First-principles data

When a neutral Cu vacancy (10-fold site) in CaCu6Sb4 [P3] (33-atom cell) is calculated with r²SCAN, the average DOS within approximately ±0.4 eV of the Fermi level is 0.360 states/eV per atom.

We ran HSE on neutral $\mathrm{v_{Zr}}$ (site 2 of 3) in Zr$_3$Nb$_2$CN$_4$ [Cm] (30-atom cell) and found that its average DOS within approximately ±0.4 eV of the Fermi level is 0.228 states/eV per atom.

When NbMoCo$_5$Al [Amm2] is calculated with AM05, the average DOS within approximately ±0.4 eV of the Fermi level is 0.895 states/eV per atom.

When neutral $\mathrm{H_{i}}$ in VMnNi$_{14}$ [P4/mmm] (32-atom cell) is calculated with v2-sregTM (remark: doubtful), the average DOS within approximately ±0.4 eV of the Fermi level is 1.157 states/eV per atom, the spin polarization around the Fermi energy is -34.77 %, the net μ$_{spin}$ per cell is 16.18 μ_B and the highest spin magnetic moment among all atomic sites is 3.120 μ_B.

When P substituting for O (next to 1 Ru) in layered perovskite Sr2RuO4 [I4/mmm] (1 in 20) is calculated with N12, the average DOS within approximately ±0.4 eV of the Fermi level is 0.619 states/eV per atom.

When $\mathrm{Hf_{Zr}}$ (8-fold site) in Zr$_5$Pb$_3$ [P6$_3$/mcm] (10% Hf) is calculated with BEEF-vdW, the average DOS within approximately ±0.4 eV of the Fermi level is 0.737 states/eV per atom.

When $\mathrm{Si_{Bi}}$ in Ni$_2$In$_2$Bi [P3m1] (1 in 6) is calculated with HSE, the average DOS within approximately ±0.4 eV of the Fermi level is 0.340 states/eV per atom.

We ran HSEsol on Cu substituting for Mg in MgZrRuRh [P4mm] (1 in 8) and found that its average DOS within approximately ±0.4 eV of the Fermi level is 0.343 states/eV per atom.

We ran r2SCAN+SOC on neutral $\mathrm{Sn_{Si}}$ (site 4 of 5) in Sn$_2$Si$_5$C [Pm] (32-atom cell) and found that its average DOS within approximately ±0.4 eV of the Fermi level is 0.208 states/eV per atom.

When MnGaGe [P4/nmm] is calculated with r²SCAN, the average DOS within approximately ±0.4 eV of the Fermi level is 0.403 states/eV per atom, the spin polarization around the Fermi energy is 25.42 % and the highest spin magnetic moment among all atomic sites is 2.551 μ_B. Measurements on it find an ordered moment of 1.66 μB (Cu2Sb type, for Mn, M(I) site).

When ordered Mo$_{0.5}$W$_{0.5}$Ni$_4$ [P2/m] is calculated with GGA-PBEsol, the average DOS within approximately ±0.4 eV of the Fermi level is 1.445 states/eV per atom, the spin polarization around the Fermi energy is -37.59 %, the G$_H$ is 60.74 GPa, the polycrystalline Young's modulus (Hill) is 167.4 GPa, the maximum zone-centre phonon frequency ω$_{max}$ of the modelled cell is 310.1 cm-1 and the highest spin magnetic moment among all atomic sites is 0.567 μ_B.

When Zr$_8$N$_3$O$_2$ [C2/m] is calculated with r2SCAN+D3(BJ)-ATM, the average DOS within approximately ±0.4 eV of the Fermi level is 0.477 states/eV per atom.

When $\mathrm{Pd_{Cu}}$ (6-fold site) in ScCu$_5$ [P6/mmm] (3.33% Pd) is calculated with GGA-PBEsol, the average DOS within approximately ±0.4 eV of the Fermi level is 0.555 states/eV per atom.

When Pd5Zn [P4/mmm] is calculated with GGA-PBEsol, the average DOS within approximately ±0.4 eV of the Fermi level is 1.184 states/eV per atom.

We ran HISS on $\mathrm{Sb_{S}}$ (next to 3 Nb) in a sheet of NiNb$_2$S$_4$Se$_2$ (1 in 12) and found that its average DOS within approximately ±0.4 eV of the Fermi level is 0.139 states/eV per atom.

We ran r2SCAN+SOC on $\mathrm{Sn_{Bi}}$ (site 1 of 2) in Ni$_2$InBi [P$\bar{6}$m2] (1 in 9) and found that its average DOS within approximately ±0.4 eV of the Fermi level is 0.603 states/eV per atom.

We ran LDA on neutral $\mathrm{v_{Ti}}$ (site 3 of 4) in Ti$_3$Se$_5$ [P$\bar{1}$] (32-atom cell) and found that its average DOS within approximately ±0.4 eV of the Fermi level is 0.574 states/eV per atom.

We ran r²SCAN on BaAu6Si8 [R-3] and found that its average DOS within approximately ±0.4 eV of the Fermi level is 0.339 states/eV per atom.

We ran GGA-PBEsol on $\mathrm{Ag_{Sb}}$ in ordered HfSb$_{0.25}$As$_{0.5}$P$_{0.25}$ [P$\bar{6}$m2] (1 in 4) and found that its average DOS within approximately ±0.4 eV of the Fermi level is 0.361 states/eV per atom.

When $\mathrm{Mn_{Co}}$ in PdCoGe [P$\bar{6}$2m] (1 in 9) is calculated with SOGGA (remark: not the ground state; doubtful: the cells may differ in a second way, such as a distortion that only some of them made, so their differences needn't come from the stated change), the average DOS within approximately ±0.4 eV of the Fermi level is 0.904 states/eV per atom, the spin polarization around the Fermi energy is -57.19 % and the net μ$_{spin}$ per cell is 11.71 μ_B.

When tetragonal Pt$_3$Al [P4/mbm] is calculated with r²SCAN, the average DOS within approximately ±0.4 eV of the Fermi level is 0.514 states/eV per atom.

When a neutral In-on-La antisite in La3RhIn3Si2 [P31m] (27-atom cell) is calculated with r2SCAN+SOC (remark: doubtful: the average over energy may be far from the value at the Fermi level itself, and can even change the other way), the average DOS within approximately ±0.4 eV of the Fermi level is 0.396 states/eV per atom.

When Ta substituting for Nb (site 1 of 2) in TiNb3Mo4 [Pmmm] (1 in 12) is calculated with MS-PBEl, the average DOS within approximately ±0.4 eV of the Fermi level is 0.954 states/eV per atom.

When Sr$_2$Zn$_3$InGe$_4$ [P$\bar{4}$m2] is calculated with GGA-PBEsol, the average DOS within approximately ±0.4 eV of the Fermi level is 0.242 states/eV per atom.